Computed values

a-GeSe2, one Ne atom, solute at rest in its lowest-energy site in one amorphous cell, centred 3.36 Å from the nearest atom of the solute-free host, minimum solute–host separation r(Ne–Se) = 3.37 Å; r2SCAN+rVV10 (remark: a learned potential made the glass); Bader charge on Ne -0.03 e; largest single-atom displacement of the glass network 0.03 Å; glass-network distortion energy ΔE_dist 0.00 eV
amorphous indium-gallium oxide (1:1 In:Ga), O atom (bonded to 2 In and 1 Ga; 3.51 Å from the defect) at an O vacancy (charge +2; the missing O was bonded to 1 In and 2 Ga; nearest metals Ga at 2.1 Å, In at 2.3 Å, Ga at 2.4 Å, Ga at 3.0 Å and In at 3.5 Å); HSE06 on r2SCAN geometries (remark: such values missed their lab check; a learned potential made the glass); ¹⁷O NMR quadrupolar coupling parameter C_Q 5.46 MHz
bare Cu(111), reaction Me* → CH2* + H* (ligand's decomposition on a metal; following CH4 → Me* + H), 0.88 nm² cell; rev-vdW-DF2//r2SCAN+rVV10 (remark: not checked against measurements); E_rxn 0.86 eV; reaction energy to the product at the most stable site found 0.82 eV
Ru(acac)2(CO)2 adsorbed on Ru(10-15) precovered with 10.6 B per nm², 1.69 nm² cell, acac: acetylacetonate; optB88-vdW//rev-vdW-DF2 (remark: the same calculation in rev-vdW-DF2 missed its lab check on clean surfaces; the surface itself rearranges; an adsorbed state may be short-lived; the search may have missed a lower arrangement of the layer; the clean surface was searched harder than the layer; it binds differently on the clean surface); E_ads − E_ads(clean surface), positive if weaker 0.67 eV
amorphous indium-zinc oxide (1:5 In:Zn), Zn atom (neighbours O at 1.95, 1.95, 1.98 and 2.17 Å; nearest metal Zn at 2.86 Å; 2.96 Å from the defect) at interstitial H (charge +1; as a hydroxyl; nearest metals Zn at 2.4 Å, Zn at 2.5 Å, Zn at 2.5 Å, Zn at 2.6 Å and In at 2.7 Å); HSE06 on r2SCAN geometries (remark: such values missed their lab check; a learned potential made the glass); ⁶⁷Zn NQCC (C_Q) 16.2 MHz; EFG asymmetry parameter η 0.57
single In adatom on the Fe(100) surface; RPBE (remark: the same calculation in r2SCAN+rVV10 missed its lab check on metal adatoms); adatom adsorption energy, E_ads = E(slab+atom) − E(slab) − E(atom) -2.323 eV
hydroxylated monoclinic ZrO2(-111) surface (4.5 bridging OH/nm²), C atom (bonded to N and 2 C; C-N 1.37 Å, C-C 1.40 to 1.41 Å) of intact adsorbed benzotriazole, coverage 0.75 × 10¹⁴ cm⁻²; r2SCAN+rVV10 (remark: at best metastable, as a reacted form is lower; a bond of the surface opens); height relative to the topmost heavy atom of the surface before adsorption 3.2 Å
a-InGaZnO (In:Ga:Zn = 4:1:1), O atom (bonded to 1 In, 1 Ga and 1 Zn; 3.32 Å from the defect) at an O vacancy holding one H (charge +1; as H on metal; the missing O was bonded to 2 In and 1 Ga; nearest metals Ga at 1.7 Å, In at 2.4 Å, In at 2.6 Å, In at 3.3 Å and In at 3.6 Å); r2SCAN meta-GGA (remark: such values missed their lab check; a learned potential made the glass); ¹⁷O NMR quadrupolar coupling parameter C_Q 4.95 MHz; EFG asymmetry parameter η 0.38